Calculated properties

We ran SevenNet-0 (machine-learned potential) on Hf2Pd in I4/mmm, No. 139 (+1% biaxial strain in the (001) plane, other dimensions held) and found that its minimum optical phonon frequency ω_min at the Γ point (imaginary modes negative) is 71.79 cm⁻¹.